formula  symmetry  case  method  DOS near E_F (about ±0.2 eV) [states/eV per atom]
AsNbSi  P4/nmm, #129  +2% equibiaxial strain in (001)  DFT-LDA  0.259